We ran r²SCAN on Ca3GeN (space group Pm-3m) and found that its second-largest principal plasma energy ħω_p as a fraction of the largest is 1, its solar absorptivity of a planar surface is 68 %, its luminous transmittance in daylight (10 nm film) is 81 %, its −Re(ε)/Im(ε) at a wavelength of 633 nm is 0.00, its power reflection coefficient at 633 nm is 11 % and its absolute reflectance anisotropy between polarizations at 633 nm is 0 points. When body-centered cubic niobium is calculated with r²SCAN, the second-largest principal plasma energy ħω_p as a fraction of the largest is 1, the solar absorptivity of a planar surface is 31 %, the luminous transmittance in daylight (200 nm film) is 0.00 %, the −Re(ε)/Im(ε) at a wavelength of 555 nm is 0.00, the power reflection coefficient at 555 nm is 54 % and the absolute reflectance anisotropy between polarizations at 555 nm is 0 points. When Ag5Si2 (space group Cmcm) is calculated with r²SCAN, the second-largest principal plasma energy ħω_p as a fraction of the largest is 0.96, the solar absorptivity of a planar surface is 23 %, the luminous transmittance in daylight (200 nm film) is 0.00 %, the −Re(ε)/Im(ε) at a wavelength of 555 nm is 1.08, the power reflection coefficient at 555 nm is 68 % and the absolute reflectance anisotropy between polarizations at 555 nm is 16 points. We ran r²SCAN on AgPd5As (space group P4/mmm) and found that its second-largest principal plasma energy ħω_p as a fraction of the largest is 0.95, its solar absorptivity of a planar surface is 37 %, its luminous transmittance in daylight (10 nm film) is 27 %, its −Re(ε)/Im(ε) at a wavelength of 633 nm is 0.31, its power reflection coefficient at 633 nm is 58 % and its absolute reflectance anisotropy between polarizations at 633 nm is 6 points. When BaSn2Bi (space group Cm) is calculated with r²SCAN+rVV10, the second-largest principal plasma energy ħω_p as a fraction of the largest is 0.71, the solar absorptivity of a planar surface is 34 %, the luminous transmittance in daylight (10 nm film) is 24 %, the −Re(ε)/Im(ε) at a wavelength of 633 nm is 0.42, the power reflection coefficient at 633 nm is 63 % and the absolute reflectance anisotropy between polarizations at 633 nm is 20 points. We ran r²SCAN on Cu4Y3Si4 (space group Immm) and found that its second-largest principal plasma energy ħω_p as a fraction of the largest is 0.76, its solar absorptivity of a planar surface is 51 %, its −Re(ε)/Im(ε) at a wavelength of 1064 nm is 0.00, its power reflection coefficient at 1064 nm is 45 % and its absolute reflectance anisotropy between polarizations at 1064 nm is 4 points. When Rh5InAl4 (space group P4/mmm) is calculated with r²SCAN, the second-largest principal plasma energy ħω_p as a fraction of the largest is 1, the solar absorptivity of a planar surface is 45 %, the luminous transmittance in daylight (200 nm film) is 0.00 %, the −Re(ε)/Im(ε) at a wavelength of 555 nm is 0.00, the power reflection coefficient at 555 nm is 48 % and the absolute reflectance anisotropy between polarizations at 555 nm is 5 points. When CrVB4 (space group P6/mmm) is calculated with r²SCAN, the second-largest principal plasma energy ħω_p as a fraction of the largest is 1, the solar absorptivity of a planar surface is 40 %, the luminous transmittance in daylight (10 nm film) is 25 %, the −Re(ε)/Im(ε) at a wavelength of 633 nm is 0.21, the power reflection coefficient at 633 nm is 59 % and the absolute reflectance anisotropy between polarizations at 633 nm is 9 points. We ran r²SCAN on GaInAu2 (space group Pmmn) and found that its second-largest principal plasma energy ħω_p as a fraction of the largest is 0.93, its solar absorptivity of a planar surface is 22 %, its luminous transmittance in daylight (10 nm film) is 17 %, its −Re(ε)/Im(ε) at a wavelength of 633 nm is 0.76, its power reflection coefficient at 633 nm is 76 % and its absolute reflectance anisotropy between polarizations at 633 nm is 11 points. We ran r²SCAN on AlPd2Tm6 (space group Immm) and found that its second-largest principal plasma energy ħω_p as a fraction of the largest is 0.84, its solar absorptivity of a planar surface is 41 %, its luminous transmittance in daylight (10 nm film) is 28 %, its −Re(ε)/Im(ε) at a wavelength of 633 nm is 0.28, its power reflection coefficient at 633 nm is 58 % and its absolute reflectance anisotropy between polarizations at 633 nm is 7 points. When BiSrSb (space group P21/m) is calculated with r²SCAN+rVV10, the second-largest principal plasma energy ħω_p as a fraction of the largest is 0.92, the solar absorptivity of a planar surface is 45 %, the luminous transmittance in daylight (10 nm film) is 27 %, the −Re(ε)/Im(ε) at a wavelength of 1064 nm is 0.00, the power reflection coefficient at 1064 nm is 56 % and the absolute reflectance anisotropy between polarizations at 1064 nm is 16 points. We ran r²SCAN on Fe8Ta3Mg (space group P3m1) and found that its second-largest principal plasma energy ħω_p as a fraction of the largest is 1, its solar absorptivity of a planar surface is 40 %, its luminous transmittance in daylight (10 nm film) is 16.5 %, its −Re(ε)/Im(ε) at a wavelength of 555 nm is 0.00, its power reflection coefficient at 555 nm is 57 % and its absolute reflectance anisotropy between polarizations at 555 nm is 1 points. We ran r²SCAN on ullmannite-type NiSbSe and found that its second-largest principal plasma energy ħω_p as a fraction of the largest is 1, its solar absorptivity of a planar surface is 46 %, its luminous transmittance in daylight (10 nm film) is 23 %, its −Re(ε)/Im(ε) at a wavelength of 633 nm is 0.00, its power reflection coefficient at 633 nm is 50 % and its absolute reflectance anisotropy between polarizations at 633 nm is 0 points. When Ta5Ge3B (space group P63/mcm) is calculated with r²SCAN, the second-largest principal plasma energy ħω_p as a fraction of the largest is 0.79, the solar absorptivity of a planar surface is 41 %, the luminous transmittance in daylight (10 nm film) is 22 %, the −Re(ε)/Im(ε) at a wavelength of 633 nm is 0.00, the power reflection coefficient at 633 nm is 55 % and the absolute reflectance anisotropy between polarizations at 633 nm is 9 points. When AlCo5Sc12 (space group Immm) is calculated with r²SCAN, the second-largest principal plasma energy ħω_p as a fraction of the largest is 0.89, the solar absorptivity of a planar surface is 43 %, the luminous transmittance in daylight (10 nm film) is 21 %, the −Re(ε)/Im(ε) at a wavelength of 633 nm is 0.00, the power reflection coefficient at 633 nm is 56 % and the absolute reflectance anisotropy between polarizations at 633 nm is 7 points. When SnHf2 (space group P63/mmc) is calculated with r²SCAN, the second-largest principal plasma energy ħω_p as a fraction of the largest is 0.62, the solar absorptivity of a planar surface is 42 %, the luminous transmittance in daylight (10 nm film) is 24 %, the −Re(ε)/Im(ε) at a wavelength of 633 nm is 0.00, the power reflection coefficient at 633 nm is 54 % and the absolute reflectance anisotropy between polarizations at 633 nm is 7 points.